Simulation summary

## MgIr2O4 (space group Fd-3m)
DFT-PBE results
volume: 12 Å³ per atom